* Sb4S3Te3, free-standing 2D crystal, in-plane strain: +2%, biaxial: LAK (remark: doubtful) IP 6.17 eV
* SnS, free-standing 2D crystal: DFT (PBE) IP 4.64 eV